revTPSS run on GaSb finished: formation energy from the elements = -0.1 eV atom⁻¹ [experiment: formation enthalpy = -41.8 kJ/mol (298 K)]
rev-vdW-DF2 run on BaSr4 in R-3m finished: formation energy from the elements = 0.0 eV atom⁻¹
LAK run on La2YAl3O9 in Cmmm (remark: doubtful: it includes the strain energy of another functional's geometry) finished: formation energy from the elements = -3.6 eV atom⁻¹
r²SCAN run on Mo2Se3Te in P3m1 (remark: doubtful: it includes the strain energy of another functional's geometry) finished: formation energy from the elements = -0.6 eV atom⁻¹
r²SCAN run on NaYO2 in R-3m (remark: doubtful: it includes the strain energy of another functional's geometry) finished: formation energy from the elements = -3.1 eV atom⁻¹
LDA run on VPtSi in F-43m (remark: doubtful: it includes the strain energy of another functional's geometry) finished: formation energy from the elements = -0.5 eV atom⁻¹
PBEsol run on In4GeO8 in C2/m finished: formation energy from the elements = -1.6 eV atom⁻¹
revTPSS run on Sn2Ge5Si5 in P3m1 (remark: doubtful: it includes the strain energy of another functional's geometry) finished: formation energy from the elements = 0.1 eV atom⁻¹
PBE+D3(BJ) run on HfTaS2Se2 in P3m1 finished: formation energy from the elements = -1.2 eV atom⁻¹
PBE run on FeSi-type OsSi in P213 finished: formation energy from the elements = -0.3 eV atom⁻¹ [experiment: formation enthalpy = -65.2 kJ/mol (298 K)]
LAK run on SbVBi2I2 in P-6m2 (remark: doubtful: it includes the strain energy of another functional's geometry) finished: formation energy from the elements = 0.3 eV atom⁻¹
PBEsol run on TaWMoP3 in Cm finished: formation energy from the elements = -0.7 eV atom⁻¹
r²SCAN run on BiPb2TaO6 in Fm-3m (remark: doubtful: it includes the strain energy of another functional's geometry) finished: formation energy from the elements = -1.8 eV atom⁻¹
PBE+U run on LiCoMnO4 in Imma finished: formation energy from the elements = -1.9 eV atom⁻¹
r2SCAN+D3(BJ) run on cubic CsGeI3 finished: formation energy from the elements = -1.1 eV atom⁻¹
r²SCAN run on WCoSi4 in P4/mmm finished: formation energy from the elements = -0.2 eV atom⁻¹
SevenNet-l3i5 (machine-learned potential) run on quaternary Heusler MnCoNiSn in F-43m finished: formation energy from the elements = -0.1 eV atom⁻¹
PBEsol run on Pd2SiO4 in Fd-3m finished: formation energy from the elements = -1.0 eV atom⁻¹
PBEsol run on tetragonal AgInS2 finished: formation energy from the elements = -0.4 eV atom⁻¹
r²SCAN run on Ag3In3SnSb in Pm finished: formation energy from the elements = 0.0 eV atom⁻¹
SevenNet-l3i5 (machine-learned potential) run on Ba3HfTi2O9 in P4/mmm finished: formation energy from the elements = -3.2 eV atom⁻¹
SevenNet-l3i5 (machine-learned potential) run on OsNi2Si in Fm-3m finished: formation energy from the elements = 0.2 eV atom⁻¹
PET-MAD-S 1.6 (machine-learned potential) run on rock-salt LiBr in Fm-3m finished: formation energy from the elements = -1.8 eV atom⁻¹ [experiment: formation enthalpy = -79.96 kcal/mol]
SevenNet-l3i5 (machine-learned potential) run on Nd2Ti2O5Se in P4/mmm finished: formation energy from the elements = -2.7 eV atom⁻¹